First-principles data

PET-OMat-S (machine-learned potential) run on ZnMnSi (No. 139) finished: ΔE_f = -0.1 eV per atom
WC run on AlAu6Zr (No. 123) (remark: doubtful: it includes the strain energy of another functional's geometry) finished: ΔE_f = -0.3 eV per atom
DFT-PBEsol run on BaSr2In4O9 (R32) finished: ΔE_f = -2.1 eV per atom
TPSS run on ZnBe2SSe2 (No. 36) (remark: doubtful: it includes the strain energy of another functional's geometry) finished: ΔE_f = -0.8 eV per atom